Computed values

Calculations on a (310)-oriented surface of PaCoPb in F-43m (no spin) with DFT-r2SCAN (remark: perhaps lowered by a distortion) yield a specific surface energy of 1.27 J m⁻².
With DFT-r2SCAN, we obtain for a (10-10)-oriented surface of V2Mo in P-3m1 a specific surface energy of 3.11 J m⁻².
Calculations on a (01-12)-oriented surface of LiPaO3 in R3c with DFT-r2SCAN (remark: perhaps lowered by a distortion) yield a specific surface energy of 0.98 J m⁻².
Calculations on the (114) surface of SrTi2SnO6 in I4mm with DFT-r2SCAN yield a specific surface energy of 0.86 J m⁻².
With r2SCAN+rVV10, we obtain for a (100)-oriented surface of ZnSiAs2 in P-42c a specific surface energy of 1.05 J m⁻².
Calculations on a (110)-oriented surface of YTcRu in Cmcm with DFT-r2SCAN yield a specific surface energy of 1.78 J m⁻².
With DFT-r2SCAN, we obtain for a (001)-oriented surface of Rh2Te in I4/mmm a specific surface energy of 0.69 J m⁻².
Calculations on the (010) surface of GaOCl in Pca21 with r2SCAN+rVV10 yield a specific surface energy of 0.09 J m⁻².